Simulation summary

optB88-vdW//r2SCAN+rVV10 run on bare Mo(110), MoO2Cl2 adsorbed on a full inhibitor layer of trimethoxy(propyl)silane (bound by Si(nPr)(OMe)3 → SiC5H13O2* + CH2O* + ½ H2; 2.0 per nm²), less one molecule per cell,, 1.54 nm² cell (remark: not checked against measurements) finished: energy change on adsorption of the intact molecule (negative if bound) = -4.97 eV
rev-vdW-DF2//r2SCAN+rVV10 run on pristine (100) surface of TiN, bis(cyclopentadienyl)ruthenium adsorbed on a full inhibitor layer of butylphosphonic acid (bound by BuPO3H2 → PC4H10O3* + ½ H2; 5.6 per nm²), lateral cell area: 1.78 nm² (remark: not checked against measurements; its electronic state is in doubt) finished: energy change on adsorption of the intact molecule (negative if bound) = -0.38 eV
rev-vdW-DF2//r2SCAN+rVV10 run on amorphous Si3N4 with 4.3 NH2 and 4.3 NH per nm², dimethylbis(methylcyclopentadienyl)hafnium adsorbed on a full inhibitor layer of acetylacetone (enol) (bound by Hacac + NH2* → C5H7O2* + NH3; 3.4 per nm²), 1.16 nm² cell (remark: not checked against measurements; one patch of a glass that a learned potential made; the slab has a lower form) finished: energy change on adsorption of the intact molecule (negative if bound) = -0.69 eV
HSE06-D3(BJ)//r2SCAN+rVV10 run on a-SiO2 with an OH site density of 4.1 sites/nm², MoCl5 adsorbed on a full inhibitor layer of butylphosphonic acid (bound by BuPO3H2 + OH* → PC4H10O3* + H2O; 3.4 per nm²), lateral cell area: 1.45 nm² (remark: not checked against measurements; one patch of a glass that a learned potential made; the slab has a lower form) finished: energy change on adsorption of the intact molecule (negative if bound) = -0.90 eV
r2SCAN+rVV10 run on bare Ru(0001), bis(ethylcyclopentadienyl)ruthenium adsorbed on a full inhibitor layer of hexafluoroacetylacetone (enol) (bound by Hhfac → C5HO2F6* + ½ H2; 2.5 per nm²), less one molecule per cell,, 1.57 nm² cell (remark: not checked against measurements) finished: energy change on adsorption of the intact molecule (negative if bound) = -1.37 eV
r2SCAN+rVV10 run on clean W(110) surface, MoCl5 adsorbed on a full inhibitor layer of trimethylamine (bound by NMe3 → C3H8N* + ½ H2; 3.4 per nm²), lateral cell area: 1.48 nm² (remark: not checked against measurements) finished: energy change on adsorption of the intact molecule (negative if bound) = -3.75 eV
optB88-vdW//r2SCAN+rVV10 run on a-HfO2 with an OH site density of 6.7 sites/nm², (cyclopentadienyl)tris(dimethylamido)hafnium adsorbed on a full inhibitor layer of iodoethane (bound by EtI → C2H5* + I*; 1.7 per nm²), lateral cell area: 1.19 nm² (remark: not checked against measurements; one patch of a glass that a learned potential made) finished: energy change on adsorption of the intact molecule (negative if bound) = -1.28 eV
r2SCAN+rVV10 run on clean Cu(111) surface, tetrakis(dimethylamido)zirconium adsorbed on a full inhibitor layer of acetic acid (bound by AcOH → C2H3O2* + ½ H2; 6.7 per nm²), less one molecule per cell,, lateral cell area: 1.48 nm² (remark: not checked against measurements) finished: energy change on adsorption of the intact molecule (negative if bound) = -0.91 eV